Simulation summary

formula; symmetry; method; result
ScGaO3; P63cm; r²SCAN+rVV10, an upper bound; "depth of the polar well 2.9 meV per atom; barrier to reversing the polarisation 2.9 meV per atom"
barium zincate (BaZnO2); P3121; r²SCAN+rVV10, an upper bound; "depth of the polar well 0.0 meV per atom; barrier to reversing the polarisation 0.0 meV per atom"
Y3GaO6; Cmc21; r²SCAN+rVV10, an upper bound; "depth of the polar well 216.9 meV per atom; barrier to reversing the polarisation 216.9 meV per atom"
LuGaO3; P63cm; r²SCAN+rVV10, an upper bound; "depth of the polar well 4.2 meV per atom; barrier to reversing the polarisation 4.2 meV per atom"
Gd3AlO6; Cmc21; r²SCAN+rVV10, an upper bound; "depth of the polar well 43.1 meV per atom; barrier to reversing the polarisation 65.9 meV per atom"
BiTeO4; Cc; r²SCAN+rVV10, an upper bound; depth of the polar well 240.8 meV per atom
ordered K0.5Na0.5NbO3; Pm; r²SCAN, an upper bound; "depth of the polar well 6.2 meV per atom; barrier to reversing the polarisation 8.2 meV per atom"
Zn3Mn9O16; P-4m2; r²SCAN+rVV10, an upper bound; "depth of the polar well 0.0 meV per atom; barrier to reversing the polarisation 0.0 meV per atom"
ordered Mg0.2Zn0.8Se; P3m1; r²SCAN, an upper bound; "depth of the polar well 139.1 meV per atom; barrier to reversing the polarisation 193.5 meV per atom"
AgCd2BS4; Pmn21; r²SCAN, an upper bound; "depth of the polar well 202.9 meV per atom; barrier to reversing the polarisation 202.9 meV per atom"